Simulation summary

crystal; system; functional; remark; result
α-cristobalite SiO2(101) surface with 4.9 single silanol groups/nm²; "reaction O-Zr(NEtMe)3* → O-Zr(NEtMe)(NMeCHMe)* + HNEtMe (hydrogen transfer between ligands; following O-H* + Zr(NEtMe)4 → O-Zr(NEtMe)3* + HNEtMe; the grafted Zr is bonded to one O and one OH of the surface), cell area 1.63 nm²"; r2SCAN+rVV10; not checked against measurements; barrier height ΔE‡ 1.31 eV
Ge(100)-(2×1), with one F on each dimer atom; etch step (*Ge)2(*GeF)GeF + MeOH(g) → (*Ge)2(*GeF)Ge(OCH3) + HF(g) (MeOH replacing F), 1.28 nm² cell; r2SCAN+rVV10; this method missed its lab check on barriers; "ΔE‡ relative to the adsorbed reactants 0.43 eV; transition-state energy minus the sum of the isolated reactant energies -0.37 eV; activation energy of the reverse reaction starting from the adsorbed products 0.35 eV; overall E_a (max. rise from any state to a later one, incl. desorption) 0.78 eV"
hydroxylated α-Al2O3(0001) with 15.3 bridging OH per nm²; reaction O-H* + GeBr4 → O-GeBr3* + HBr (first ligand exchange), cell area 1.37 nm²; rev-vdW-DF2//r2SCAN+rVV10; "r2SCAN+rVV10 missed its lab check on barriers; a lower path may exist; the saddle covers only part of the step"; "barrier height ΔE‡ referenced to the adsorbed reactant state 0.63 eV; energy of the activated complex with the isolated reactants taken as zero 0.11 eV; overall E_a (max. rise from any state to a later state, incl. desorption) 0.88 eV"
hydrogen-terminated silicon (111) with one Si-H bond per top-layer atom; "etch step (*Si)2SiBr2 → the surface without it + SiBr2(g) (SiBr2 leaving; once the site has reacted with 1 HBr), cell area 1.15 nm²"; RPBE//r2SCAN+rVV10; "r2SCAN+rVV10 missed its lab check on barriers; the saddle may be that of another motion"; "kinetic barrier 1.77 eV; activation energy of the reverse reaction starting from the adsorbed products 0.09 eV; overall E_a (max. rise from any state to a later one, incl. desorption) 1.77 eV"
clean (010) facet of β-Ga2O3; ligand transfer O* + TiF4 → O-TiF3* + F*, which hands F to a top Ga atom (originally bonded to 3 O), 1.37 nm² supercell; r2SCAN+rVV10; "not checked against measurements; a higher saddle may lie on the way; the saddle may be that of another motion; the surface is metastable, as it has a lower form"; "intrinsic barrier from the adsorbed state 0.02 eV; relative energy of the transition state, with the separated reactants as zero -3.14 eV; E_a,rev 0.05 eV"
otherwise clean Si(001)-2×1 with a top layer of Ge; "reaction CH2* → CH* + H* (decomposition of an adsorbed fragment; the group's H moves to a surface Ge atom that is three or more bonds from its site) bridging neighbouring atoms of two dimers in one row (Ge and Ge), cell area 2.36 nm²"; HSE06-D3(BJ)//r2SCAN+rVV10; "r2SCAN+rVV10 missed its lab check on barriers; a state with two lone dangling bonds may have a lower, spin-polarized form; the surface rearranged as it relaxed"; "barrier height ΔE‡ 2.71 eV; reverse barrier height 1.06 eV"
a-Si3N4 with 4.3 NH2/nm² and 4.3 NH/nm²; etch step (*N)2(*NH)Si(NH2) + HCl(g) → (*N)2(*NH)SiCl + NH3(g) (HCl replacing NH2), four-coordinate Si site, Si-N = 1.71/1.71/1.81/1.85 Å in the initial state, 1.71 Å bond dissociates, 1.16 nm² periodic cell; r2SCAN+rVV10; "this method missed its lab check on barriers; a higher saddle may lie on the way; a proton is already shared or passed in the adsorbed state; its edge-sharing tetrahedra may be unusually reactive; one patch of a glass that a learned potential made; one site of one small amorphous model; the saddle covers only a later part of the step; the surface is metastable, as it has a lower form"; ΔE‡ relative to the adsorbed reactants 1.62 eV
hydroxylated rutile SnO2(110) with 4.7 on-top OH and 4.7 bridging OH per square nanometre; reaction O-H* + ZnEt2 → O-ZnEt* + C2H6 (first ligand exchange), 1.29 nm² supercell; rev-vdW-DF2//r2SCAN+rVV10; "r2SCAN+rVV10 missed its lab check on barriers; charge probably enters the slab's conduction band, so it's sensitive to the k-mesh and method; sensitive to the slab's thickness; the path was followed in a higher electronic state; the surface has already gained unpaired spins"; forward reaction barrier from the adsorbed state 0.94 eV